Simulation summary

Calculations on a sheet of Janus SnSSe (P3m1) (1 layer) with LDA (remark: doubtful: it includes the strain energy of another functional's geometry) yield an E_f of -0.37 eV per atom.
With LDA, we obtain for monoclinic Ga2Al2Mn3YO12 (#12) (remark: not the ground state; doubtful: it includes the strain energy of another functional's geometry) an E_f of -2.59 eV per atom.
With rev-vdW-DF2, we obtain for monoclinic ordered In0.625Ga0.375Se0.625S0.375 (#8) an E_f of -0.54 eV per atom.
With PET-MAD-S 1.6 (machine-learned potential), we obtain for a 2D slab of monoclinic Sn2Ti2ZrSe10 (#12) (1 monolayer) (remark: doubtful: it includes the strain energy of another functional's geometry) an E_f of -0.95 eV per atom.
With optB88-vdW, we obtain for SrPt2Zn4 (P42/mnm) (remark: doubtful: it includes the strain energy of another functional's geometry) an E_f of -0.64 eV per atom.
With MACE-MPA-0 (machine-learned potential), we obtain for orthorhombic Pd3V4Ti2 (#42) an E_f of -0.16 eV per atom.
With LDA, we obtain for monoclinic GaNi4Ta (#12) (remark: doubtful: it includes the strain energy of another functional's geometry) an E_f of -0.34 eV per atom.
Calculations on tetragonal CuHfGe2 (#129) with r2SCAN+SOC (remark: doubtful: it includes the strain energy of another functional's geometry) yield an E_f of -0.41 eV per atom.
Calculations on tetragonal ordered Hf0.2Ti0.8C (#139) with HSE (remark: doubtful: it includes the strain energy of another functional's geometry) yield an E_f of -0.98 eV per atom.
Calculations on tetragonal CuFe2Zr3 (#123) with GGA-PBEsol yield an E_f of -0.20 eV per atom.
With MACE-MPA-0 (machine-learned potential), we obtain for Cr3Pd2 (I4/mmm) (remark: doubtful: it relaxed to a cell whose proportions differ from the given one's by over 8%) an E_f of 0.09 eV per atom.
With r2SCAN+D4, we obtain for monoclinic Ga6PAs5 (#5) (remark: doubtful: it includes the strain energy of another functional's geometry) an E_f of -0.45 eV per atom.
With r2SCAN+D3(BJ), we obtain for monoclinic PtSnSSe3 (#8) an E_f of -0.48 eV per atom.
With GGA-PBEsol, we obtain for orthorhombic HfPbO3 (#46) an E_f of -2.60 eV per atom.
With LDA, we obtain for triclinic ordered Cd0.2Mg0.6Zn0.2O (#1) (remark: doubtful: it includes the strain energy of another functional's geometry) an E_f of -2.36 eV per atom.
Calculations on orthorhombic Al4IrCo3 (#47) with PET-OMat-S (machine-learned potential) yield an E_f of -0.68 eV per atom.